DFT results

rev-vdW-DF2 run on bare Rh(111) substrate, ordered monolayer of the phosphonic acid C4H11O3P (R-PO(OH)2 → RPO3* + H2, R = butyl), 4.02 × 10¹⁴ molecules/cm², 1 per cell (remark: this kind of calculation missed its lab check; such tilts were far too large) finished: inclination of the molecular tails to the surface normal = 45 degrees
rev-vdW-DF2 run on bare Ni(111) substrate, ordered monolayer of the phosphonic acid C12H27O3P (R-PO(OH)2 → RPO3* + H2, R = dodecyl), 4.81 × 10¹⁴ molecules/cm², 1 per cell (remark: this kind of calculation missed its lab check; such tilts were far too large) finished: inclination of the molecular tails to the surface normal = 36 degrees
rev-vdW-DF2 run on bare Pt(111) substrate, ordered monolayer of the thiol C6H5F9S (R-SH → RS* + ½ H2, R = 1H,1H,2H,2H-perfluorohexyl), 2.5 × 10¹⁴ molecules/cm², 1 per cell (remark: this kind of calculation missed its lab check; such tilts were far too large) finished: inclination of the molecular tails to the surface normal = 63 degrees
rev-vdW-DF2 run on bare Au(111), ordered monolayer of the sulfonic acid C12H26O3S (R-SO3H → RSO3* + ½ H2, R = dodecyl), 4.58 molecules per nm², 1 per cell (remark: this kind of calculation missed its lab check; such tilts were far too large; without the herringbone reconstruction) finished: inclination of the molecular tails to the surface normal = 38 degrees